Computed values

Calculations on a gain peak (mostly the O-H stretch of weakly hydrogen-bonded OH bonded to Si) in the infrared difference spectrum (after less before, reacting groups only, field normal to the surface, 20 cm-1 line width) of the step O-H* + HfCl4 → O-HfCl3* + HCl on fully OH-passivated Si(111) (one group on each first-layer atom) (A_cell = 1.2 nm²) with r2SCAN+rVV10 (remark: not checked against measurements; an idealized termination; the product may have lower forms) yield an infrared intensity per cell of a single line as high as the gain peak of 130 km/mol.
With r2SCAN+rVV10, we obtain for a gain peak (mostly the symmetric N-H stretch of hydrogen-bonded NH2 bonded to Si) in the infrared difference spectrum (after less before, reacting groups only, field normal to the surface, 20 cm-1 line width) of the step N-H* + SiMe3(NMe2) → N-SiMe3* + HNMe2 on NH2/NH-terminated β-Si3N4(10-10) (4.5 NH2 nm⁻², 4.5 NH nm⁻²) (A_cell = 1.3 nm²) (remark: not checked against measurements; the product may have lower forms) an infrared intensity per cell of a single line as high as the gain peak of 1.4 km/mol.
Calculations on a gain peak (mostly the up-and-down vibration of H bonded to three Mo) in the infrared difference spectrum (after less before, reacting groups only, field normal to the surface, 20 cm-1 line width) of the step H2 → H* + H* (H2 dissociates at a bond to H) on Mo(110) with a (2×1) half-layer of O in threefold hollows (A_cell = 1.1 nm²) with r2SCAN+rVV10 (remark: not checked against measurements; the product may have lower forms) yield an infrared intensity per cell of a single line as high as the gain peak of 2.9 km/mol.
With r2SCAN+rVV10, we obtain for a gain peak (mostly the O-H stretch of hydrogen-bonded OH bonded to Si; the higher in wavenumber of 2 such) in the infrared difference spectrum (after less before, reacting groups only, field normal to the surface, 20 cm-1 line width) of the step Ge-O-H* + HfCl4 → Ge-O-HfCl3* + HCl (earlier: GeCl4 binds at O-H and loses Cl as HCl, then H2O replaces the grafted group's Cl with OH, releasing HCl (three times)) on alpha-cristobalite SiO2 (101) surface carrying 4.9 × 10¹⁴ single silanols/cm² (A_cell = 1.6 nm²) (remark: not checked against measurements; the product may have lower forms) an infrared intensity per cell of a single line as high as the gain peak of 260 km/mol.
With r2SCAN+rVV10, we obtain for a gain peak (mostly the antisymmetric C-H stretch of CH3 bonded to C; the lower in wavenumber of 2 such) in the infrared difference spectrum (after less before, reacting groups only, field normal to the surface, 20 cm-1 line width) of the step ZnEt2 → ZnEt* + Et* on clean Rh(111) surface (A_cell = 1.0 nm²) (remark: not checked against measurements; the product may have lower forms) an infrared intensity per cell of a single line as high as the gain peak of 11 km/mol.
Calculations on a gain peak (mostly the symmetric C-H stretch of CH3 bonded to Si) in the infrared difference spectrum (after less before, reacting groups only, field normal to the surface, 20 cm-1 line width) of the step SiMe3(NMe2) → SiMe3* + NMe2* on bare InP(110) (1.5 nm² cell) with r2SCAN+rVV10 (remark: not checked against measurements; the product may have lower forms) yield an infrared intensity per cell of a single line as high as the gain peak of 2.2 km/mol.
With r2SCAN+rVV10, we obtain for a gain peak (mostly the antisymmetric deformation of CH3 bonded to N; the higher in wavenumber of 2 such) in the infrared difference spectrum (after less before, reacting groups only, field normal to the surface, 20 cm-1 line width) of the step SiMe2(NMe2)2 → SiMe2(NMe2)* + NMe2* on bare (-111) surface of monoclinic HfO2 (A_cell = 1.3 nm²) (remark: not checked against measurements; the product may have lower forms) an infrared intensity per cell of a single line as high as the gain peak of 7.6 km/mol.
Calculations on a gain peak (mostly the umbrella of CH3 bonded to Si) in the infrared difference spectrum (after less before, reacting groups only, field normal to the surface, 20 cm-1 line width) of the step SiMe3(NMe2) → SiMe3* + NMe2* on clean β-Ga2O3(010) surface (A_cell = 1.4 nm²) with r2SCAN+rVV10 (remark: not checked against measurements; the product may have lower forms) yield an infrared intensity per cell of a single line as high as the gain peak of 12 km/mol.
With r2SCAN+rVV10, we obtain for a gain peak (mostly the rock of CH3 bonded to N) in the infrared difference spectrum (after less before, reacting groups only, field normal to the surface, 20 cm-1 line width) of the step SiMe3(NMe2) → SiMe3* + NMe2* on clean germanium (100) surface with p(2×2) dimer buckling (A_cell = 1.3 nm²) (remark: not checked against measurements; the product may have lower forms) an infrared intensity per cell of a single line as high as the gain peak of 2.0 km/mol.
With r2SCAN+rVV10, we obtain for a gain peak (mostly the umbrella of CH3 bonded to C) in the infrared difference spectrum (after less before, reacting groups only, field normal to the surface, 20 cm-1 line width) of the step Ru(dmbd)(CO)3 → Ru(dmbd)(CO)2* + CO (dmbd = 2,3-dimethylbutadiene) on hydroxylated α-Al2O3(0001), with 15.3 bridging OH per nm² (1.4 nm² cell) (remark: not checked against measurements; the product may have lower forms) an infrared intensity per cell of a single line as high as the gain peak of 4.6 km/mol.
With r2SCAN+rVV10, we obtain for a gain peak (mostly the C-H stretch of CH3 bonded to N; the lower in wavenumber of 2 such) in the infrared difference spectrum (after less before, reacting groups only, field normal to the surface, 20 cm-1 line width) of the step O-H* + Hf(NMe2)4 → O-Hf(NMe2)3* + HNMe2 on AlN(10-10) passivated with one OH group on every outermost Al and one H atom on every outermost N (A_cell = 0.9 nm²) (remark: not checked against measurements; noisy force constants; the product may have lower forms) an infrared intensity per cell of a single line as high as the gain peak of 86 km/mol.